| Compound | Symmetry | Case | Functional | γ_surf [J/m^2] |
|---|---|---|---|---|
| VNb16TiCr2O14 (001) surface | P4/mmm | spin-restricted | DFT-PBEsol | 1.28 |
| Fe2CuBe2Al intermetallic | P4/mmm | (103) surface | DFT-r2SCAN | 1.98 |
| TlH3Br4 (10-10) surface | R-3c | - | r2SCAN+rVV10 | 0.14 |
| Li4Ca7LaNi4N8 | P-4 | (201) surface | DFT-r2SCAN | 1.01 |